Q: What does optB88-vdW//r2SCAN+rVV10 give for HfCl4 adsorbed on a full inhibitor layer of acetylacetone (enol) (bound by Hacac + OH* → C5H7O2* + H2O; 3.3 per nm²), less one molecule per cell, on amorphous HfO2 with 6.7 OH per nm² (1.19 nm² cell) (remark: not checked against measurements; one patch of a glass that a learned potential made)?
A: The energy of molecular adsorption, with negative values meaning bound is -1.29 eV.

Q: What does r2SCAN+rVV10 give for tricarbonyl(cycloheptatriene)molybdenum adsorbed on a full inhibitor layer of 3-hexyne (bound by hexyne → C6H9* + ½ H2; 2.8 per nm²), less one molecule per cell, on bare TiN(100) (1.78 nm² cell) (remark: not checked against measurements; its electronic state is in doubt)?
A: The energy of molecular adsorption, with negative values meaning bound is -1.32 eV.